DFT results

compound, system, theory, remark, thermochemical threshold energy at 0 K [eV]
GeCl2Br⁻ formation by electron attachment to gas-phase GeCl2Br2 with loss of a neutral bromine atom, -, ωB97M-V//ωB97X-D3(BJ), not checked against measurements, -0.82
the gas-phase dissociative ionization e⁻ + InMe2(OH2) → InMe(OH2)⁺ + CH3 + 2 e⁻, -, PBE0-D3(BJ)//ωB97X-D3(BJ), not checked against measurements, 7.85
Br-atom loss on electron ionization of gaseous GeBr3 (products: GeBr2⁺ + Br + 2 e⁻), -, CCSD(T)//ωB97X-D3(BJ), not checked against measurements, 11.08
gas-phase ion-pair formation e⁻ + ZnEt(OMe) → Zn(OMe)⁻ + C2H5⁺ + e⁻, -, PBE0-D3(BJ)//ωB97X-D3(BJ), not checked against measurements, 9.38
gas-phase dissociative electron attachment e⁻ + Mo(EtCp)(CO)2(NO) → Mo(EtCp)(CO)2 + NO⁻, -, PBE0-D3(BJ)//ωB97X-D3(BJ), not checked against measurements, 3.25
the gas-phase dissociative electron attachment e⁻ + SiMe3Cl → SiMe2Cl⁻ + CH3, -, B2GP-PLYP-D3(BJ)//ωB97X-D3(BJ), not checked against measurements, 2.43
reaction GaH2(PH3)(g) + e⁻ → GaH(PH3)(g) + H⁻(g), -, B2GP-PLYP-D3(BJ)//ωB97X-D3(BJ), not checked against measurements, 1.37
the gas-phase dissociative ionization e⁻ + GeHMeCl2 → GeHCl2⁺ + CH3 + 2 e⁻, -, CCSD(T)//ωB97X-D3(BJ), not checked against measurements, 11.58
gas-phase dissociative electron attachment e⁻ + InBr3(SMe2) → InBr2(SMe2)⁻ + Br, -, ωB97M-V//ωB97X-D3(BJ), not checked against measurements, 0.49
electron ionization of gaseous CoH(CO)4 with neutral loss of CoH(CO)3 to leave CO⁺ and 2 free electrons, -, r2SCAN-D4//ωB97X-D3(BJ), not checked against measurements, 15.70
the gas-phase dissociative ionization e⁻ + SnH2(NCMe) → SnH(NCMe)⁺ + H + 2 e⁻, NCMe: acetonitrile, PBE0-D3(BJ)//ωB97X-D3(BJ), not checked against measurements, 8.47
gas-phase dissociative electron attachment e⁻ + HfCl3(NHtBu) → HfCl3⁻ + NHtBu, -, PBE0-D3(BJ)//ωB97X-D3(BJ), not checked against measurements, 3.24
gas-phase dissociative electron attachment e⁻ + AsH2(NEt2) → AsH2 + NEt2⁻, -, ωB97M-V//ωB97X-D3(BJ), not checked against measurements, 1.52
YCl(SH)⁻ formation by electron attachment to gas-phase YCl2(SH) with loss of a neutral chlorine atom, -, PBE0-D3(BJ)//ωB97X-D3(BJ), not checked against measurements, 3.94
electron ionization of gaseous Ni(CO)4 with neutral loss of Ni(CO)3 to leave CO⁺ and 2 free electrons, -, CCSD(T)//ωB97X-D3(BJ), not checked against measurements, 15.30
gas-phase ion-pair formation e⁻ + SiF4(NMe3) → SiF3(NMe3)⁺ + F⁻ + e⁻, -, r2SCAN-D4//ωB97X-D3(BJ), not checked against measurements, 8.35
gas-phase dissociative ionization e⁻ + TiF4(NMe3) → TiF4⁺ + NMe3 + 2 e⁻, -, r2SCAN-D4//ωB97X-D3(BJ), not checked against measurements, 15.28
dissociative ionization of gaseous SF3 into SF2 + F⁺ + 2 e⁻ by electron impact, -, B2GP-PLYP-D3(BJ)//ωB97X-D3(BJ), not checked against measurements, 19.80
dissociative ionization of gaseous TiClBr3 into TiBr3 + Cl⁺ + 2 e⁻ by electron impact, -, r2SCAN-D4//ωB97X-D3(BJ), not checked against measurements, 17.19
gas-phase dissociative ionization e⁻ + MoMeF2 → MoF2⁺ + CH3 + 2 e⁻, -, PBE0-D3(BJ)//ωB97X-D3(BJ), not checked against measurements, 11.39
gas-phase EI fragmentation Pd(OH) + e⁻ → [OH]⁺ + Pd + 2e⁻, -, r2SCAN-D4//ωB97X-D3(BJ), not checked against measurements, 15.60
the gas-phase ion-pair formation e⁻ + TiCpCl2 → TiCpCl⁺ + Cl⁻ + e⁻, -, PBE0-D3(BJ)//ωB97X-D3(BJ), not checked against measurements, 7.63
reaction SnBrI(g) + e⁻ → SnBr(g) + I⁻(g), -, ωB97M-V//ωB97X-D3(BJ), not checked against measurements, -0.37
electron ionization of gaseous GeH(OH)2 with neutral loss of GeH(OH) to leave OH⁺ and 2 free electrons, -, B2GP-PLYP-D3(BJ)//ωB97X-D3(BJ), not checked against measurements, 15.69
gas-phase dissociative ionization e⁻ + GaH(OtBu) → Ga(OtBu)⁺ + H + 2 e⁻, -, PBE0-D3(BJ)//ωB97X-D3(BJ), not checked against measurements, 9.62
gas-phase DEA pathway of NiCl2(OH2) with NiCl2⁻ as the ionic fragment and H2O as the neutral fragment, -, ωB97M-V//ωB97X-D3(BJ), not checked against measurements, -2.19
gas-phase dissociative ionization e⁻ + MoCpH(CO) → MoCpH + CO⁺ + 2 e⁻, -, PBE0-D3(BJ)//ωB97X-D3(BJ), not checked against measurements; a ground state's spin is unsure, 15.92
gas-phase dissociative electron attachment e⁻ + Rh(Me-amd)(cod) → Rh(cod)⁻ + Me-amd, "Me-amd: N,N'-dimethylacetamidinato, cod: 1,5-cyclooctadiene", B2GP-PLYP-D3(BJ)//ωB97X-D3(BJ), not checked against measurements; a ground state's spin is unsure, 3.84
the gas-phase dissociative ionization e⁻ + As(SH)2 → As(SH) + SH⁺ + 2 e⁻, -, B2GP-PLYP-D3(BJ)//ωB97X-D3(BJ), not checked against measurements, 12.80
gas-phase ion-pair formation e⁻ + Al(iPr)Cl → AlCl⁻ + iPr⁺ + e⁻, -, ωB97M-V//ωB97X-D3(BJ), not checked against measurements, 8.14
InHF⁻ formation by electron attachment to gas-phase InHFCl with loss of a neutral chlorine atom, -, r2SCAN-D4//ωB97X-D3(BJ), not checked against measurements, 1.97
the gas-phase dissociative ionization e⁻ + RhH(CO)3 → Rh(CO)3 + H⁺ + 2 e⁻, -, ωB97M-V//ωB97X-D3(BJ), not checked against measurements, 16.51